First-principles data

Task: estimate the r²SCAN result for an In atom (bonded to 6 O; 3.02 Å from the defect) at interstitial H (charge -1; as a hydroxyl; nearest metals Zn at 2.6 Å, In at 2.7 Å, In at 2.8 Å, Zn at 2.9 Å and Zn at 2.9 Å) in amorphous In-Zn oxide (In:Zn = 1:3) (remark: such values missed their lab check, which had only other elements; a learned potential made the glass; it may ionize in a larger cell; metals trap two of the electrons, and in HSE06 such forms are almost never as stable as charge +1).
Answer: quadrupole coupling C_Q of ¹¹⁵In 267 MHz and field-gradient asymmetry η 0.20

Q: What does B2GP-PLYP-D3(BJ)//ωB97X-D3(BJ) give for the gas-phase dissociation Nb(OEt)4 → Nb(OEt)3 + OEt (remark: not checked against measurements; a structure keeps a stray imaginary mode)?
A: The bond dissociation energy at 0 K is 3.87 eV.

Task: estimate the rev-vdW-DF2 result for the band of the C-C stretch of CH bonded to two C and Hf (mixed with the skeletal bend at Hf bonded to five C, two N and O; the lower in wavenumber of 2 such; one mode per cell) at the reacting site before the step O-H* + O-Hf(C5H5)(NMe2)2* → (O)2Hf(C5H5)(NMe2)* + HNMe2 (earlier: HfCp(NMe2)3 binds at O-H and loses NMe2 as HNMe2) on amorphous SiO₂ with a surface OH density of 4.1 nm⁻² (simulation cell of 1.5 nm²) (remark: not checked against measurements; one small patch, and a learned potential made the glass).
Answer: infrared intensity (per cell, field normal to the surface) 0.1 km/mol

Task: estimate the one-shot HSE06 on r2SCAN+rVV10 orbitals and geometries result for the 6-cation-layer unsupported (112) slab of anatase TiO₂ (space group I41/amd) (double-sided H₂O adsorption, 1 per side per 29 Å² cell) (remark: not checked against measurements; sensitive to the arrangement of H).
Answer: change in ionisation energy from the bare film (from the bulk band edge, mean of both faces) -0.83 eV

Task: estimate the r2SCAN+rVV10 result for the etch step *HfF + HF(g) → *HfF-F + H (on 1 O) (HF splitting its H-F bond; once the site has reacted with 1 HF) on amorphous HfO₂ with an unpassivated surface (cell area 1.19 nm²) (remark: not checked against measurements; one patch of a glass that a learned potential made).
Answer: adsorption energy before reaction (negative if bound) -0.61 eV and reaction energy (from the separated reactants to the product) -0.55 eV

Task: estimate the HSE06 result for tetragonal (P42/nmc) ZrO2 with B on 6.25% of the cation sites and compensating vacancies on 1.56% of the O sites (stress-free, one quasi-random Zr30B2O63 cell) (remark: the same calculation in r2SCAN+rVV10 missed its lab check; the tetragonal cell is distorted, and is tetragonal only on average).
Answer: mean static permittivity (at fixed strain) 29.2, lowest principal static permittivity (at fixed strain) 25.6, middle principal static permittivity (at fixed strain) 28.9 and highest principal static permittivity (at fixed strain) 33.1

Q: What does ωB97M-V/SMD//B3LYP-D4 give for the first transition state in the aqueous cleavage of the Ga-As bond of Ga(OH)2(H2O)-AsH2 (a cluster model of GaAs) by acid hydrolysis with H3O⁺ (1 further explicit water, etchant at 1 mol/L, hydrolysis; at this point: H transfer)?
A: The Ga-As Wiberg bond order (bond to the leaving group) is 0.82, the intrinsic atomic orbital charge on the central Ga is 1.17 e and the intrinsic atomic orbital charge on the leaving As is 0.11 e.

Q: What does scalar-relativistic MP2 give for an isolated neutral B–Fe atom pair (lowest-lying state found, classical elastic scattering, repulsive part of the interaction, vs. relative kinetic energy) (remark: not checked against measurements; far from CCSD(T), as second order isn't enough)?
A: The momentum-transfer cross section (at 100 eV) is 1.71 Å², the momentum-transfer cross section (at 300 eV) is 0.979 Å², the momentum-transfer cross section (at 1000 eV) is 0.430 Å² and the momentum-transfer cross section (at 3000 eV) is 0.174 Å².

Q: What does HSE06 on r2SCAN geometries give for an O atom (neighbours Ga at 1.84 Å (which has 4 O), Zn at 1.95 Å (4 O), In at 2.09 Å (5 O); 2.58 Å from the defect) at an O vacancy holding one H (charge +1; as H on metal; the missing O was bonded to 1 In, 1 Ga and 1 Zn; nearest metals Zn at 2.0 Å, Ga at 2.0 Å, In at 2.5 Å, Ga at 2.7 Å and Ga at 3.1 Å) in am-InGaZnO₄ (remark: such values missed their lab check; a learned potential made the glass)?
A: The quadrupole coupling C_Q of ¹⁷O is 5.40 MHz and the field-gradient asymmetry η is 0.32.

Q: What does HSE06 give for Hf_ad on free-standing ML 2H-WSe₂ (remark: the same atoms are lower as another defect; such sites, shapes and spins missed their lab check)?
A: The distance from the Hf atom to its nearest neighbour, Se (charge -1) is 2.54 Å, the height of the Hf atom above the sheet's outer atomic plane (charge -1) is 1.66 Å and the Bader charge of the Hf atom (charge -1) is 0.87 e.

Q: What does PBE0-D3(BJ)//ωB97X-D3(BJ) give for the gas-phase dissociative electron attachment e⁻ + MoEtCl → MoCl⁻ + C2H5 (remark: not checked against measurements; a ground state's spin is unsure)?
A: The thermochemical threshold energy at 0 K is 1.31 eV.

Task: estimate the HSE06 result for a cobalt-for-silicon substitution (Co_{Si}) in GeSi₃ [P-4m2, No. 115] (ordered alloy, Wyckoff 1c, site NN: 4 Si, d_avg = 2.36 Å) (remark: this method missed its lab check on levels).
Answer: zero phonon line (hole capture at charge -1) 0.47 eV, relaxation energy (hole capture at charge -1) 0.14 eV, mean phonon energy (hole capture at charge -1) 27 meV, lower bound on the Huang Rhys factor (hole capture at charge -1) 5.1, classical barrier to nonradiative capture (hole capture at charge -1) 0.20 eV and emission peak if radiative (hole capture at charge -1) 0.33 eV

Task: estimate the PBE0-D3(BJ)/SMD//B3LYP-D4 result for the aqueous SiH₂(GeH₃)-GeH₃ + H₂F₃⁻ reaction (Si–Ge cleavage, SiGe cluster model) (3 additional explicit water molecules, 1 M etchant, associative mechanism) (remark: this method missed its lab check).
Answer: Gibbs energy of the reactant complex relative to the separated reactants (25 °C) 29.7 kJ/mol, Gibbs energy of the first transition state relative to the separated reactants (Si-F forms and 2 H transfers, 25 °C) 70.8 kJ/mol, Gibbs energy of the first intermediate relative to the separated reactants (adduct, 25 °C) 60.6 kJ/mol, Gibbs energy of the second intermediate relative to the separated reactants (with the bond broken and a new group on the center, 25 °C) 89.0 kJ/mol, Gibbs energy of the third transition state relative to the separated reactants (4 H transfers, 25 °C) 96.6 kJ/mol and Gibbs energy of the product complex relative to the separated reactants (25 °C) -19.5 kJ/mol

Q: What does TASK on r2SCAN geometries give for the inversion domain boundary of the type IDB* on (11-20) in CdSe [P63mc] (after sliding sideways from the ideal structure, repeated every 30 Å) (remark: not checked against measurements; a shift away from the gap comes only from the repetition)?
A: The theoretical band gap narrowing is -0.017 eV, the valence band edge relative to the perfect crystal's is 0.008 eV and the conduction band edge relative to the perfect crystal's is 0.025 eV.

Task: estimate the r2SCAN+rVV10 result for the band of the bend of CH bonded to two C and Ru (mixed with the C-C stretch of CH bonded to two C and Ru; the highest in wavenumber of 7 such; one mode per cell) at the reacting site after the step aniline → NHPh* + H* (aniline dissociates at a bond to H) on clean Ru(0001) (simulation cell of 1.0 nm²) (remark: such values missed their lab check in r2SCAN+rVV10; the product may have lower forms).
Answer: harmonic wavenumber 1418 cm-1 and harmonic wavenumber with D in place of H 1323 cm-1

Task: estimate the r²SCAN result for an iron-for-gallium substitution (Fe_{Ga}) in beta-Ga₂O₃ [C2/m, No. 12] (energetically preferred configuration in each charge state) (remark: the spin is unsure; the supercell may bias an open shell's anisotropy; not checked against measurements).
Answer: slope of the formation energy with tensile biaxial strain in the (001) plane (charge +1, Fermi level at the valence band top) 28 meV/% and slope of the formation energy with tensile strain under uniaxial stress along [100] (charge +1, Fermi level at the valence band top) 31 meV/%

Q: What does LAK on r2SCAN geometries give for an In atom (bonded to 6 O; 2.57 Å from the defect) at interstitial H (charge -1; as a hydroxyl; nearest metals In at 2.6 Å, In at 2.6 Å, Zn at 2.7 Å, In at 2.7 Å and In at 2.9 Å) in amorphous oxide of In and Zn in the atomic ratio 1:1 (remark: such values missed their lab check, which had only other elements; a learned potential made the glass; it may ionize in a larger cell; metals trap two of the electrons, and in HSE06 such forms are almost never as stable as charge +1)?
A: The quadrupole coupling C_Q of ¹¹⁵In is 247 MHz.

Q: What does r²SCAN give for an O atom (bonded to 3 Ga at 1.86 to 1.92 Å) in amorphous In-Ga-Zn oxide (In:Ga:Zn = 2:3:1) (defect-free, quenched sample 1) (remark: such values missed their lab check; a learned potential made the glass)?
A: The quadrupole coupling C_Q of ¹⁷O is 6.63 MHz and the field-gradient asymmetry η is 0.68.

Task: estimate the a collision-limit estimate on PBE0-D3(BJ) result for the gas-phase reaction Si(OMe)4 → Si(OMe)3 + OMe (remark: not checked against measurements).
Answer: log10 of an upper bound on the high-pressure rate constant in s⁻¹ (200 °C) -34.0, log10 of an upper bound on the high-pressure rate constant in s⁻¹ (300 °C) -24.7 and log10 of an upper bound on the high-pressure rate constant in s⁻¹ (400 °C) -18.1

Task: estimate the transition-state theory on CCSD(T)//PBE0-D3(BJ) result for the gas-phase reaction B(OtBu)3 → B(OH)(OtBu)2 + Me2C=CH2 (remark: not checked against measurements).
Answer: log10 of the high-pressure rate constant in s⁻¹ (200 °C) -13.0, log10 of the high-pressure rate constant in s⁻¹ (300 °C) -8.1 and log10 of the high-pressure rate constant in s⁻¹ (400 °C) -4.7

Task: estimate the r2SCAN+rVV10 on rescaled r2SCAN geometries result for N at a vacancy trap site in Rh [Fm-3m, No. 225] (exposed to N₂ gas at 1 bar, equilibrium vacancy population, compound formation suppressed) (remark: not checked against measurements).
Answer: log10 of the solubility in N atoms per host atom (100 °C) -40.6, log10 of the solubility in N atoms per host atom (400 °C) -24.1 and log10 of the solubility in N atoms per host atom (800 °C) -16.4

Task: estimate the HSE06-D3//r2SCAN+rVV10 result for CHF₃ on Si(110) terminated by one H atom per surface Si atom (not dissociated, surface concentration 0.80E14 cm-2) (remark: not checked against measurements).
Answer: adsorption energy (negative if bound) -0.14 eV

Q: What does ωB97M-V/SMD//B3LYP-D4 with 12 explicit outer waters give for the aqueous equilibrium [Sc(NH3)(H2O)7]³⁺ ⇌ [Sc(NH3)(OH)(H2O)4]²⁺ + 2 H2O + H⁺ (remark: this method missed its lab check; the method's mean absolute error on like measurements is 1.6 log units)?
A: The pKa at 25 °C is 2.3 and the standard Gibbs energy of reaction at 25 °C is 13.0 kJ/mol.

Task: estimate the PBEsol at r2SCAN's lattice result for a scandium-for-gallium substitution neighboring hydrogen at an interstitial site (Sc_{Ga}–Hᵢ) in GaN (charge +1, Cs symmetry, local vibrational mode: the 2nd highest of 5, a bend or wag of H across its bond to N).
Answer: harmonic wavenumber 969 cm-1

Q: What does rev-vdW-DF2 give for Al(CH₃CH(CH₂)CH₃)3F* → Al(CH₃CH(CH₂)CH₃)3* + F* on the Al-terminated γ-TiAl(110) surface (remark: this method missed its lab check; only an estimate, as no saddle converged)?
A: The activation barrier from the adsorbed reactant is 1.05 eV.

Task: estimate the DD-PBE0 on HSE06 geometries result for B on C's site in 3C-SiC [F-43m] (3C polytype, charge +1, spin 1, about C3v symmetry, nucleus: Si with 4 C at 1.88 to 1.89 Å, 3.64 Å from the atom with the most spin, mean of 3 alike) (remark: the ground state is unsure).
Answer: net spin on the atom (in its Voronoi cell) -0.001 electrons

Q: What does ωB97X-D3(BJ) give for gaseous AuCl (name: gold monochloride)?
A: The Au-Cl distance is 2.235 Å.

Q: What does r2SCAN+rVV10 give for the reaction Zn(C2H5)* + F* → Zn vacancy + ZnF(C2H5)(g) at a top Zn atom (originally bonded to 5 F) on ZnF2(110) (1.65 nm² cell) (remark: not checked against measurements; a state may be metastable)?
A: The desorption energy of the etch product is 2.61 eV.

Task: estimate the PBEsol ΔSCF on HSE06 geometries result for an O atom (bonded to 3 Al at 1.76 to 1.86 Å; 3.2 Å from the defect's centre; 5.2 Å into the amorphous Al2O3 from the interface at the Ga face (0001) of Al0.25Ga0.75N) at an O vacancy (charge +2; 3.9 Å into the amorphous Al2O3 from the interface at the N face (000-1) of Al0.25Ga0.75N) in a stack of Al₂O₃ on (0001) Al₀.₂₅Ga₀.₇₅N (remark: atoms' shifts narrowly missed their lab check; one small model of the interface; the glass has partly ordered; includes a wider rearrangement of the stack; atoms move off their sites).
Answer: core-level O 1s binding-energy shift (relative to the mean line inside the amorphous Al2O3 without the defect) 1.07 eV, initial-state part of the O 1s shift (relative to the mean line inside the amorphous Al2O3 without the defect) 0.90 eV and final-state (screening) part of the O 1s shift (relative to the mean line inside the amorphous Al2O3 without the defect) 0.17 eV

Task: estimate the r2SCAN+rVV10 result for Pca2₁ Hf₀.₅Zr₀.₅O₂ with 6.25% Y on cation sites, compensated by vacancies on 1.56% of O sites (0% biaxial strain relative to the polar phase's (111) plane, lowest-energy orientation for this phase, one Hf₁₅Zr₁₅Y₂O₆₃ SQS cell) (remark: not checked against measurements).
Answer: shortest edge of the pseudocubic cell 5.057 Å, middle edge of the pseudocubic cell 5.097 Å and longest edge of the pseudocubic cell 5.256 Å

Task: estimate the HSE06 on r2SCAN geometries result for an O atom (bonded to 1 In, 1 Ga and 2 Zn; 2.88 Å from the defect) at an O vacancy holding two H (charge 0; as two H on metals; the missing O was bonded to 4 Zn; nearest metals Zn at 1.9 Å, Zn at 2.0 Å, Zn at 2.1 Å, Zn at 2.1 Å and Zn at 3.7 Å) in amorphous InGaZnO_x (In/Ga/Zn molar ratio 1/1/4) (remark: such values missed their lab check; a learned potential made the glass; includes a lasting rearrangement of the glass).
Answer: quadrupole coupling C_Q of ¹⁷O -2.53 MHz

Task: estimate the r²SCAN result for iron at an interstitial site (Feᵢ) in t-O₂Zr (remark: a lower state may be missing).
Answer: local moment on the Fe atom (charge +4, in its PAW sphere) 1.71 μB, local moment on the Fe atom (charge +3, in its PAW sphere) 0.94 μB, local moment on the Fe atom (charge +1, in its PAW sphere) 2.89 μB and local moment on the Fe atom (charge 0, in its PAW sphere) 2.26 μB